Relaxed structures from a DFT study of a free-standing (101) film of 8 cation layers cut from polar orthorhombic (Pca21) Hf0.5Zr0.5O2; polar axis c, Hf and Zr in alternate planes, with 5 H2O taken up on each face per 37 Å² cell

They can include metastable forms, forms that only their symmetry keeps from distorting, and reference structures, such as a clean host or a free molecule. Many lattices were held, and may come from another functional. Learned potentials proposed many of the starting structures, and made any amorphous part.

A film (20 H, 8 Hf, 42 O and 8 Zr atoms), relaxed in r2SCAN+rVV10:
78
Lattice="5.0387 0 0 0 7.3042 0 0 0 34.8" pbc="T T F"
H 0.319 6.087 6.977
O 1.286 6.065 7.001
H 1.455 5.206 7.437
H 2.078 7.153 7.982
O 3.935 5.05 8.13
H 3.154 4.462 8.22
H 0.191 0.851 8.411
H 1.603 2.956 8.433
H 4.698 4.491 8.359
O 2.317 0.532 8.668
O 1.519 3.881 8.7
H 3.314 0.547 8.821
O 4.82 0.744 9.275
H 3.259 5.685 9.701
H 4.42 2.393 9.77
O 4.424 3.125 10.424
O 2.623 5.781 10.446
Hf 1.305 0.218 10.669
Zr 1.222 4.034 10.801
O 2.092 2.101 10.864
O 0.189 5.819 11.113
O 0.117 0.913 12.207
Zr 3.625 2.193 12.295
O 2.56 0.106 12.44
O 2.462 4.092 12.431
Hf 3.747 5.696 12.544
O 4.962 3.845 12.83
O 2.655 2.122 14.108
O 4.769 6.39 14.124
Zr 1.318 0.329 14.187
Hf 1.35 3.766 14.389
O 2.386 5.615 14.354
O 0.225 2.001 14.845
O 0.268 4.526 15.937
O 2.351 0.276 15.962
Zr 3.698 5.743 16.035
O 2.645 3.682 16.128
Hf 3.7 1.869 16.217
O 4.777 0.105 16.713
O 4.729 2.659 17.784
O 2.634 5.657 17.775
Zr 1.322 3.849 17.853
O 2.358 1.813 17.965
Hf 1.325 7.281 18.062
O 0.225 5.512 18.554
O 0.288 0.764 19.634
O 2.362 3.776 19.627
Zr 3.691 1.958 19.671
O 2.663 7.213 19.766
Hf 3.702 5.387 19.919
O 4.771 3.612 20.419
O 2.609 1.843 21.399
Zr 1.324 0.057 21.508
O 4.669 6.193 21.509
O 2.253 5.372 21.572
Hf 1.357 3.475 21.74
O 0.241 1.74 22.308
O 2.418 0.006 23.245
O 2.851 3.484 23.25
O 0.372 4.447 23.345
Zr 3.54 5.482 23.35
Hf 3.672 1.628 23.581
H 0.328 3.805 24.114
O 4.658 7.118 24.231
H 0.51 7.089 24.598
O 5.014 2.488 24.976
H 1.48 2.108 25.226
O 3.136 5.122 25.35
O 2.434 1.827 25.408
H 2.734 4.258 25.502
H 4.596 2.691 25.818
H 2.317 1.013 26.014
H 2.389 6.294 26.284
H 4.304 5.63 26.67
O 2.064 7.048 26.834
H 1.158 6.777 27.129
O 4.719 6.024 27.463
H 3.997 6.555 27.823

A film (20 H, 8 Hf, 42 O and 8 Zr atoms), relaxed in r2SCAN+rVV10:
78
Lattice="5.0387 0 0 0 7.3042 0 0 0 35.9" pbc="T T F"
H 0.744 6.602 6.995
O 0.6 6.807 7.921
H 4.983 6.148 8.242
O 3.968 5.046 9.116
H 2.14 7.263 9.051
H 3.113 4.557 9.23
H 4.689 4.447 9.386
H 0.162 0.734 9.46
H 1.647 2.995 9.531
O 2.371 0.566 9.774
O 1.567 3.922 9.795
H 3.377 0.566 9.949
O 4.842 0.743 10.358
H 4.439 2.419 10.841
H 3.289 5.732 10.807
O 4.443 3.143 11.501
O 2.647 5.814 11.537
Hf 1.311 0.239 11.769
Zr 1.246 4.053 11.863
O 2.107 2.115 11.957
O 0.208 5.827 12.202
O 0.118 0.924 13.293
Zr 3.636 2.219 13.386
O 2.566 0.12 13.54
O 2.47 4.117 13.51
Hf 3.763 5.714 13.637
O 4.964 3.86 13.928
O 2.664 2.145 15.195
O 4.789 6.401 15.217
Zr 1.332 0.346 15.285
O 2.405 5.626 15.449
Hf 1.36 3.786 15.476
O 0.236 2.016 15.934
O 0.278 4.535 17.03
O 2.369 0.294 17.052
Zr 3.712 5.757 17.128
O 2.655 3.695 17.223
Hf 3.716 1.888 17.309
O 4.794 0.12 17.801
O 4.742 2.671 18.879
Zr 1.334 3.864 18.945
O 2.644 5.674 18.867
O 2.37 1.826 19.06
Hf 1.335 7.297 19.157
O 0.233 5.525 19.645
O 0.295 0.776 20.729
O 2.372 3.791 20.72
Zr 3.699 1.972 20.767
O 2.671 7.226 20.862
Hf 3.711 5.402 21.012
O 4.779 3.626 21.515
O 2.615 1.858 22.493
Zr 1.331 0.07 22.604
O 4.676 6.207 22.605
O 2.262 5.385 22.667
Hf 1.364 3.49 22.836
O 0.247 1.753 23.404
O 2.427 0.021 24.337
O 2.857 3.497 24.346
O 0.378 4.461 24.44
Zr 3.547 5.496 24.445
Hf 3.679 1.642 24.676
H 0.334 3.819 25.209
O 4.661 7.131 25.332
H 0.501 7.101 25.725
O 5.02 2.503 26.071
H 1.487 2.129 26.316
O 3.128 5.133 26.442
O 2.439 1.843 26.503
H 2.735 4.264 26.587
H 4.602 2.704 26.914
H 2.305 1.025 27.097
H 2.338 6.294 27.36
H 4.253 5.658 27.766
O 2.006 7.054 27.897
H 1.101 6.789 28.201
O 4.665 6.065 28.555
H 3.942 6.601 28.905

A film (20 H, 8 Hf, 42 O and 8 Zr atoms), relaxed in r2SCAN+rVV10:
78
Lattice="5.0387 0 0 0 7.3042 0 0 0 35.3" pbc="T T F"
H 2.691 5.506 6.983
O 1.973 5.934 7.458
H 1.62 5.243 8.088
H 3.155 2.077 8.426
O 3.457 3.003 8.407
H 2.371 7.067 8.517
H 2.614 3.473 8.637
H 0.402 3.736 8.789
H 0.314 0.964 8.914
O 2.539 0.455 9.224
O 1.172 4.151 9.206
H 3.557 0.436 9.421
O 4.981 0.492 9.667
H 4.013 2.972 10.066
H 3.334 5.674 10.303
O 4.377 3.17 10.956
O 2.643 5.707 10.974
Hf 1.352 0.22 11.159
O 2.099 2.129 11.287
Zr 1.158 4.031 11.329
O 0.216 5.872 11.692
O 0.204 0.999 12.715
Zr 3.617 2.173 12.759
O 2.631 0.123 12.907
O 2.441 4.055 12.956
Hf 3.739 5.652 13.08
O 4.958 3.84 13.328
O 2.688 2.106 14.605
O 4.764 6.419 14.627
Zr 1.334 0.336 14.658
O 2.385 5.622 14.839
Hf 1.365 3.745 14.894
O 0.258 1.999 15.371
O 0.272 4.538 16.425
O 2.342 0.272 16.456
Zr 3.701 5.752 16.537
O 2.65 3.685 16.618
Hf 3.701 1.863 16.712
O 4.76 0.11 17.236
O 4.722 2.67 18.281
Zr 1.321 3.851 18.346
O 2.633 5.655 18.273
O 2.355 1.815 18.457
Hf 1.325 7.281 18.562
O 0.224 5.511 19.053
O 0.288 0.77 20.133
O 2.356 3.776 20.124
Zr 3.688 1.96 20.167
O 2.661 7.215 20.262
Hf 3.699 5.387 20.417
O 4.764 3.613 20.922
O 2.606 1.845 21.896
Zr 1.32 0.06 22.008
O 4.665 6.196 22.008
O 2.25 5.373 22.07
Hf 1.353 3.477 22.239
O 0.239 1.742 22.811
O 2.415 0.009 23.743
O 2.846 3.486 23.75
O 0.368 4.45 23.844
Zr 3.536 5.484 23.849
Hf 3.668 1.631 24.081
H 0.324 3.808 24.614
O 4.653 7.12 24.732
H 0.502 7.09 25.105
O 5.008 2.492 25.477
H 1.475 2.111 25.725
O 3.125 5.127 25.848
O 2.428 1.828 25.907
H 2.725 4.262 26
H 4.589 2.695 26.32
H 2.309 1.015 26.513
H 2.373 6.296 26.783
H 4.289 5.639 27.167
O 2.049 7.05 27.333
H 1.142 6.782 27.628
O 4.701 6.038 27.959
H 3.978 6.567 28.317

A film (20 H, 8 Hf, 42 O and 8 Zr atoms), relaxed in r2SCAN+rVV10:
78
Lattice="5.0387 0 0 0 7.3042 0 0 0 35.9" pbc="T T F"
O 0.358 3.025 7.004
H 4.674 2.386 7.07
H 1.168 2.506 7.09
O 3.034 1.399 7.934
H 0.359 4.497 8.008
H 2.33 0.792 8.207
H 2.857 2.244 8.43
H 3.08 4.454 8.573
H 0.335 6.005 8.712
H 4.614 0.806 8.836
O 0.234 5.022 8.83
O 2.721 3.722 9.086
O 0.35 0.345 9.208
H 4.077 3.182 10.03
H 3.432 6.196 10.106
O 2.47 6.22 10.195
Zr 1.43 4.185 10.635
O 4.764 2.931 10.697
Hf 1.203 0.349 11.051
O 2.19 2.118 11.063
O 0.217 5.793 11.455
O 2.667 4.349 12.207
Zr 3.617 2.357 12.536
O 0.049 0.88 12.669
O 2.561 0.05 12.764
Hf 3.914 5.762 12.978
O 4.861 3.857 13.413
O 2.372 2.349 14.122
Zr 1.378 0.419 14.483
O 2.497 5.419 14.709
O 4.968 6.26 14.664
Hf 1.18 3.815 14.906
O 0.199 1.913 15.377
O 2.669 0.394 16.027
Zr 3.664 5.753 16.428
O 2.575 3.477 16.641
O 0.107 4.321 16.586
Hf 3.857 1.845 16.847
O 4.818 7.268 17.339
O 2.355 5.743 17.966
Zr 1.37 3.804 18.35
O 4.911 2.392 18.531
O 2.446 1.528 18.565
Hf 1.176 7.192 18.804
O 0.198 5.306 19.282
O 2.642 3.784 19.926
Zr 3.664 1.859 20.285
O 0.101 0.435 20.476
O 2.557 6.86 20.48
Hf 3.833 5.242 20.731
O 4.791 3.369 21.273
O 2.334 1.751 21.802
Zr 1.347 7.146 22.231
O 2.299 5.02 22.378
O 4.76 5.885 22.445
Hf 1.248 3.222 22.673
O 0.235 1.43 23.266
O 2.557 7.137 23.874
O 2.853 3.076 24.087
Zr 3.536 5.208 24.145
O 0.346 4.164 24.339
Hf 3.776 1.323 24.618
H 0.303 3.534 25.114
O 4.542 6.757 25.269
O 0.01 2.222 26.026
H 0.198 6.61 25.95
H 2.486 3.906 26.072
O 2.938 4.759 26.122
H 1.45 1.737 26.209
O 2.391 1.382 26.379
H 2.204 0.563 26.884
H 4.745 2.566 26.879
H 1.93 5.735 26.863
O 1.29 6.377 27.285
H 3.963 4.541 27.38
H 0.719 5.811 27.836
O 4.624 4.304 28.092
H 4.104 4.223 28.896
